{"compound": "protolytic elimination of CH₃OH from Si(NH₂)₃(OCH₃) + NH₃ to form Si(NH₂)₄ in the gas phase", "method": "transition-state theory with Eckart tunneling on PW6B95-D3(BJ)//ωB97X-D3(BJ)", "remark": "the same calculation in ωB97M-V missed its lab check on rates", "decadic logarithm of the reaction rate constant in cm³ per molecule per second at 100 °C in the high-pressure limit": -30.7, "decadic logarithm of the reaction rate constant in cm³ per molecule per second at 200 °C in the high-pressure limit": -27.3, "decadic logarithm of the reaction rate constant in cm³ per molecule per second at 300 °C in the high-pressure limit": -25.0, "decadic logarithm of the reaction rate constant in cm³ per molecule per second at 400 °C in the high-pressure limit": -23.3}
{"compound": "gas-phase abstraction from SiCl(CH₃)₃ by CF₃ to form SiCl(CH₂)(CH₃)₂ and CHF₃", "method": "transition-state theory with Eckart tunneling on ωB97M-V//ωB97X-D3(BJ)", "decadic logarithm of the reaction rate constant in cm³ per molecule per second at 100 °C in the high-pressure limit": -18.0, "decadic logarithm of the reaction rate constant in cm³ per molecule per second at 200 °C in the high-pressure limit": -17.3, "decadic logarithm of the reaction rate constant in cm³ per molecule per second at 300 °C in the high-pressure limit": -16.8, "decadic logarithm of the reaction rate constant in cm³ per molecule per second at 400 °C in the high-pressure limit": -16.3}
{"compound": "gas-phase ligand exchange SiCl(CH3)3 + SiCl(CH3)3 → SiCl2(CH3)2 + Si(CH3)4", "method": "transition-state theory with Eckart tunneling on PW6B95-D3(BJ)//ωB97X-D3(BJ)", "remark": "not checked against measurements; one step's saddle wasn't found in DFT", "decadic logarithm of the reaction rate constant in cm³ per molecule per second at 100 °C in the high-pressure limit": -46.8, "decadic logarithm of the reaction rate constant in cm³ per molecule per second at 200 °C in the high-pressure limit": -40.2, "decadic logarithm of the reaction rate constant in cm³ per molecule per second at 300 °C in the high-pressure limit": -35.9, "decadic logarithm of the reaction rate constant in cm³ per molecule per second at 400 °C in the high-pressure limit": -32.8}
{"compound": "gas-phase abstraction Ni(EtCp)2 + F → Ni(cyclo[C(CHCH3)CHCHCHCH])(EtCp) + HF", "method": "transition-state theory with Eckart tunneling on ωB97M-V//ωB97X-D3(BJ)", "remark": "not checked against measurements; in ωB97M-V at 300 °C it's limited by collisions, so only an upper bound; overstated, as the saddle lies below the reactants", "decadic logarithm of the reaction rate constant in cm³ per molecule per second at 100 °C in the high-pressure limit": -9.3, "decadic logarithm of the reaction rate constant in cm³ per molecule per second at 200 °C in the high-pressure limit": -9.2, "decadic logarithm of the reaction rate constant in cm³ per molecule per second at 300 °C in the high-pressure limit": -9.2, "decadic logarithm of the reaction rate constant in cm³ per molecule per second at 400 °C in the high-pressure limit": -9.2}
{"compound": "bimolecular gas-phase insertion step SiHCl + SiHCl₃ → SiHCl₂SiHCl₂", "method": "transition-state theory with Eckart tunneling on ωB97M-V//ωB97X-D3(BJ)", "remark": "this method missed its lab check on rates; may be far slower at low pressure", "decadic logarithm of the reaction rate constant in cm³ per molecule per second at 100 °C in the high-pressure limit": -16.4, "decadic logarithm of the reaction rate constant in cm³ per molecule per second at 200 °C in the high-pressure limit": -16.0, "decadic logarithm of the reaction rate constant in cm³ per molecule per second at 300 °C in the high-pressure limit": -15.7, "decadic logarithm of the reaction rate constant in cm³ per molecule per second at 400 °C in the high-pressure limit": -15.4}
{"compound": "gas-phase addition MoO2Br2 + SiCl(CH3)3 → MoO(Si(CH3)3(O))Br2Cl", "method": "transition-state theory with Eckart tunneling on PBE0-D3(BJ)//ωB97X-D3(BJ)", "remark": "not checked against measurements; may be far slower at low pressure", "decadic logarithm of the reaction rate constant in cm³ per molecule per second at 100 °C in the high-pressure limit": -27.4, "decadic logarithm of the reaction rate constant in cm³ per molecule per second at 200 °C in the high-pressure limit": -24.9, "decadic logarithm of the reaction rate constant in cm³ per molecule per second at 300 °C in the high-pressure limit": -23.3, "decadic logarithm of the reaction rate constant in cm³ per molecule per second at 400 °C in the high-pressure limit": -22.1}
{"compound": "reaction of SiH₂I₂ with Si₂Cl₆ to form SiHI₂SiCl₃ and SiHCl₃ in the gas phase", "method": "transition-state theory with Eckart tunneling on r2SCAN-D4//ωB97X-D3(BJ)", "remark": "not checked against measurements", "decadic logarithm of the reaction rate constant in cm³ per molecule per second at 100 °C in the high-pressure limit": -52.5, "decadic logarithm of the reaction rate constant in cm³ per molecule per second at 200 °C in the high-pressure limit": -44.8, "decadic logarithm of the reaction rate constant in cm³ per molecule per second at 300 °C in the high-pressure limit": -39.7, "decadic logarithm of the reaction rate constant in cm³ per molecule per second at 400 °C in the high-pressure limit": -36.1}
{"compound": "the gas-phase protolysis PtF6 + CH3CH2OH → Pt(CH3CH2O)F5 + HF", "method": "transition-state theory with Eckart tunneling on PW6B95-D3(BJ)//ωB97X-D3(BJ)", "remark": "the same calculation in ωB97M-V missed its lab check on rates; in ωB97M-V at 300 °C it's limited by collisions, so only an upper bound; overstated, as the saddle lies below the reactants; strong spin-orbit coupling is left out", "decadic logarithm of the reaction rate constant in cm³ per molecule per second at 100 °C in the high-pressure limit": -9.5, "decadic logarithm of the reaction rate constant in cm³ per molecule per second at 200 °C in the high-pressure limit": -9.4, "decadic logarithm of the reaction rate constant in cm³ per molecule per second at 300 °C in the high-pressure limit": -9.4, "decadic logarithm of the reaction rate constant in cm³ per molecule per second at 400 °C in the high-pressure limit": -9.5}
{"compound": "gas-phase ligand exchange Ni(acac)2 + HCOOH → Ni(HCOO)(acac) + acacH", "system": "Hacac: acetylacetone (enol), acac: acetylacetonate", "method": "transition-state theory with Eckart tunneling on ωB97M-V//ωB97X-D3(BJ) (ωB97X-V for some structures)", "remark": "this method missed its lab check on rates; a ground state's spin is unsure; overstated, as the saddle lies below the reactants; another path may be far faster", "decadic logarithm of the reaction rate constant in cm³ per molecule per second at 100 °C in the high-pressure limit": -14.9, "decadic logarithm of the reaction rate constant in cm³ per molecule per second at 200 °C in the high-pressure limit": -14.9, "decadic logarithm of the reaction rate constant in cm³ per molecule per second at 300 °C in the high-pressure limit": -14.9, "decadic logarithm of the reaction rate constant in cm³ per molecule per second at 400 °C in the high-pressure limit": -14.9}
{"compound": "gas-phase abstraction from NbF₅ by GeH₃ to form NbF₄ and GeH₃F", "method": "transition-state theory with Eckart tunneling on r2SCAN-D4//ωB97X-D3(BJ)", "remark": "not checked against measurements", "decadic logarithm of the reaction rate constant in cm³ per molecule per second at 100 °C in the high-pressure limit": -15.1, "decadic logarithm of the reaction rate constant in cm³ per molecule per second at 200 °C in the high-pressure limit": -14.7, "decadic logarithm of the reaction rate constant in cm³ per molecule per second at 300 °C in the high-pressure limit": -14.5, "decadic logarithm of the reaction rate constant in cm³ per molecule per second at 400 °C in the high-pressure limit": -14.3}
{"compound": "gas-phase protolysis ScCp2Cl + HCOOH → Sc(HCOO)CpCl + CpH", "method": "transition-state theory with Eckart tunneling on PBE0-D3(BJ)//ωB97X-D3(BJ)", "remark": "the same calculation in ωB97M-V missed its lab check on rates; overstated, as the saddle lies below the reactants", "decadic logarithm of the reaction rate constant in cm³ per molecule per second at 100 °C in the high-pressure limit": -13.2, "decadic logarithm of the reaction rate constant in cm³ per molecule per second at 200 °C in the high-pressure limit": -13.7, "decadic logarithm of the reaction rate constant in cm³ per molecule per second at 300 °C in the high-pressure limit": -14.0, "decadic logarithm of the reaction rate constant in cm³ per molecule per second at 400 °C in the high-pressure limit": -14.1}
{"compound": "gas-phase ligand-exchange reaction AlH₂(CH₃) + SiH₄ → AlH₃ + SiH₃CH₃", "method": "transition-state theory with Eckart tunneling on ωB97M-V//ωB97X-D3(BJ)", "remark": "not checked against measurements", "decadic logarithm of the reaction rate constant in cm³ per molecule per second at 100 °C in the high-pressure limit": -27.2, "decadic logarithm of the reaction rate constant in cm³ per molecule per second at 200 °C in the high-pressure limit": -24.3, "decadic logarithm of the reaction rate constant in cm³ per molecule per second at 300 °C in the high-pressure limit": -22.3, "decadic logarithm of the reaction rate constant in cm³ per molecule per second at 400 °C in the high-pressure limit": -20.9}
{"compound": "Ir(acac)(cod) + CH₃CH₂I → Ir(C₂H₅)(acac)(cod)I (gas phase, oxidative addition)", "system": "acac: acetylacetonate, cod: 1,5-cyclooctadiene", "method": "transition-state theory with Eckart tunneling on PW6B95-D3(BJ)//ωB97X-D3(BJ)", "remark": "the same calculation in ωB97M-V missed its lab check on rates; may be far slower at low pressure; backside and radical paths weren't searched", "decadic logarithm of the reaction rate constant in cm³ per molecule per second at 100 °C in the high-pressure limit": -32.8, "decadic logarithm of the reaction rate constant in cm³ per molecule per second at 200 °C in the high-pressure limit": -29.1, "decadic logarithm of the reaction rate constant in cm³ per molecule per second at 300 °C in the high-pressure limit": -26.8, "decadic logarithm of the reaction rate constant in cm³ per molecule per second at 400 °C in the high-pressure limit": -25.1}
{"compound": "gas-phase reaction of Ti(CH₃)Cl₃ with CH₃CH(CH₃)OH to form Ti(CH₃CH(CH₃)O)(CH₃)Cl₂ by proton transfer and HCl elimination", "method": "transition-state theory with Eckart tunneling on PW6B95-D3(BJ)//ωB97X-D3(BJ)", "remark": "the same calculation in ωB97M-V missed its lab check on rates", "decadic logarithm of the reaction rate constant in cm³ per molecule per second at 100 °C in the high-pressure limit": -17.2, "decadic logarithm of the reaction rate constant in cm³ per molecule per second at 200 °C in the high-pressure limit": -16.9, "decadic logarithm of the reaction rate constant in cm³ per molecule per second at 300 °C in the high-pressure limit": -16.6, "decadic logarithm of the reaction rate constant in cm³ per molecule per second at 400 °C in the high-pressure limit": -16.5}
{"compound": "gas-phase protolysis Ru(CH3)Cp(CO)2 + HBr → RuCpBr(CO)2 + CH4", "method": "transition-state theory with Eckart tunneling on PBE0-D3(BJ)//ωB97X-D3(BJ)", "remark": "the same calculation in ωB97M-V missed its lab check on rates", "decadic logarithm of the reaction rate constant in cm³ per molecule per second at 100 °C in the high-pressure limit": -21.8, "decadic logarithm of the reaction rate constant in cm³ per molecule per second at 200 °C in the high-pressure limit": -20.1, "decadic logarithm of the reaction rate constant in cm³ per molecule per second at 300 °C in the high-pressure limit": -18.9, "decadic logarithm of the reaction rate constant in cm³ per molecule per second at 400 °C in the high-pressure limit": -18.1}
{"compound": "protolytic elimination of HCl from ZrClI₃ + HI to form ZrI₄ in the gas phase", "method": "transition-state theory with Eckart tunneling on CCSD(T)//ωB97X-D3(BJ)", "remark": "the same calculation in ωB97M-V missed its lab check on rates; its basis overbinds saddles with such heavy atoms, so the barrier is probably too low", "decadic logarithm of the reaction rate constant in cm³ per molecule per second at 100 °C in the high-pressure limit": -18.6, "decadic logarithm of the reaction rate constant in cm³ per molecule per second at 200 °C in the high-pressure limit": -17.5, "decadic logarithm of the reaction rate constant in cm³ per molecule per second at 300 °C in the high-pressure limit": -16.7, "decadic logarithm of the reaction rate constant in cm³ per molecule per second at 400 °C in the high-pressure limit": -16.2}
{"compound": "protolytic elimination of HBr from SiBr₄ + (CH₃)₃CNH₂ to form SiBr₃NHC(CH₃)₃ in the gas phase", "method": "transition-state theory with Eckart tunneling on PW6B95-D3(BJ)//ωB97X-D3(BJ)", "remark": "the same calculation in ωB97M-V missed its lab check on rates", "decadic logarithm of the reaction rate constant in cm³ per molecule per second at 100 °C in the high-pressure limit": -20.9, "decadic logarithm of the reaction rate constant in cm³ per molecule per second at 200 °C in the high-pressure limit": -19.8, "decadic logarithm of the reaction rate constant in cm³ per molecule per second at 300 °C in the high-pressure limit": -19.0, "decadic logarithm of the reaction rate constant in cm³ per molecule per second at 400 °C in the high-pressure limit": -18.5}
{"compound": "oxidative addition of PH₃ to Rh(C₂H₄)₂(acac) in the gas phase, giving RhH(C₂H₄)₂(acac)(PH₂)", "system": "acac: acetylacetonate", "method": "transition-state theory with Eckart tunneling on r2SCAN-D4//ωB97X-D3(BJ)", "remark": "the same calculation in ωB97M-V missed its lab check on rates; may be far slower at low pressure", "decadic logarithm of the reaction rate constant in cm³ per molecule per second at 100 °C in the high-pressure limit": -19.2, "decadic logarithm of the reaction rate constant in cm³ per molecule per second at 200 °C in the high-pressure limit": -18.0, "decadic logarithm of the reaction rate constant in cm³ per molecule per second at 300 °C in the high-pressure limit": -17.2, "decadic logarithm of the reaction rate constant in cm³ per molecule per second at 400 °C in the high-pressure limit": -16.6}
{"compound": "the gas-phase reaction MoCp2 + SiH(OSiH3)3 → MoH(Si(OSiH3)3)Cp2", "system": "second reactant: a molecular model of a hydride; surface modeled: silica", "method": "transition-state theory with Eckart tunneling on PBE0-D3(BJ)//ωB97X-D3(BJ)", "remark": "not checked against measurements; spin-contaminated; needs a change of spin, so may be far slower; another path, which needs no crossing of spins, may set the rate", "log10(k∞/cm³ molecule⁻¹ s⁻¹) at 100 °C on the singlet surface": -17.1, "log10(k∞/cm³ molecule⁻¹ s⁻¹) at 200 °C on the singlet surface": -16.7, "log10(k∞/cm³ molecule⁻¹ s⁻¹) at 300 °C on the singlet surface": -16.5, "log10(k∞/cm³ molecule⁻¹ s⁻¹) at 400 °C on the singlet surface": -16.3}
{"compound": "vapor-phase HI addition to RuOF₄ producing Ru(OH)F₄I", "method": "transition-state theory with Eckart tunneling on PBE0-D3(BJ)//ωB97X-D3(BJ)", "remark": "not checked against measurements; spin-contaminated; needs a change of spin, so may be far slower; may be far slower at low pressure; a path in another spin may be far faster", "log10(k∞/cm³ molecule⁻¹ s⁻¹) at 100 °C on the singlet surface": -27.3, "log10(k∞/cm³ molecule⁻¹ s⁻¹) at 200 °C on the singlet surface": -24.4, "log10(k∞/cm³ molecule⁻¹ s⁻¹) at 300 °C on the singlet surface": -22.4, "log10(k∞/cm³ molecule⁻¹ s⁻¹) at 400 °C on the singlet surface": -21.0}
{"compound": "the gas-phase ligand exchange Cu(P(CH3)3)(acac) + AlCl3 → Cu(P(CH3)3)Cl + Al(acac)Cl2", "system": "acac: acetylacetonate", "method": "transition-state theory with Eckart tunneling on r2SCAN-D4//ωB97X-D3(BJ)", "remark": "not checked against measurements; in ωB97M-V at 300 °C it's limited by collisions, so only an upper bound; a lower saddle may exist; overstated, as the saddle lies below the reactants", "decadic logarithm of the reaction rate constant in cm³ per molecule per second at 100 °C in the high-pressure limit": -9.6, "decadic logarithm of the reaction rate constant in cm³ per molecule per second at 200 °C in the high-pressure limit": -9.6, "decadic logarithm of the reaction rate constant in cm³ per molecule per second at 300 °C in the high-pressure limit": -9.5, "decadic logarithm of the reaction rate constant in cm³ per molecule per second at 400 °C in the high-pressure limit": -9.5}
{"compound": "gas-phase ligand-exchange reaction Co(CH₂CHCH₂)(CO)₃ + SiH(CH₃)₃ → CoH(CO)₃ + Si(CH₂CHCH₂)(CH₃)₃", "method": "transition-state theory with Eckart tunneling on ωB97M-V//ωB97X-D3(BJ)", "remark": "not checked against measurements", "decadic logarithm of the reaction rate constant in cm³ per molecule per second at 100 °C in the high-pressure limit": -33.7, "decadic logarithm of the reaction rate constant in cm³ per molecule per second at 200 °C in the high-pressure limit": -29.8, "decadic logarithm of the reaction rate constant in cm³ per molecule per second at 300 °C in the high-pressure limit": -27.3, "decadic logarithm of the reaction rate constant in cm³ per molecule per second at 400 °C in the high-pressure limit": -25.5}
{"compound": "the gas-phase insertion SiH(N(CH3)2)3 + SiF2 → CH3N(CH3)Si(N(CH3)2)(SiHF2)N(CH3)CH3", "method": "transition-state theory with Eckart tunneling on ωB97M-V//ωB97X-D3(BJ)", "remark": "this method missed its lab check on rates; may be far slower at low pressure", "decadic logarithm of the reaction rate constant in cm³ per molecule per second at 100 °C in the high-pressure limit": -26.8, "decadic logarithm of the reaction rate constant in cm³ per molecule per second at 200 °C in the high-pressure limit": -24.3, "decadic logarithm of the reaction rate constant in cm³ per molecule per second at 300 °C in the high-pressure limit": -22.6, "decadic logarithm of the reaction rate constant in cm³ per molecule per second at 400 °C in the high-pressure limit": -21.4}
{"compound": "gas-phase ligand-exchange reaction Al(CH₃)₂Cl + SiCl(CH₃)₃ → Al(CH₃)Cl₂ + Si(CH₃)₄", "method": "transition-state theory with Eckart tunneling on PW6B95-D3(BJ)//ωB97X-D3(BJ)", "remark": "not checked against measurements", "decadic logarithm of the reaction rate constant in cm³ per molecule per second at 100 °C in the high-pressure limit": -26.6, "decadic logarithm of the reaction rate constant in cm³ per molecule per second at 200 °C in the high-pressure limit": -24.3, "decadic logarithm of the reaction rate constant in cm³ per molecule per second at 300 °C in the high-pressure limit": -22.7, "decadic logarithm of the reaction rate constant in cm³ per molecule per second at 400 °C in the high-pressure limit": -21.6}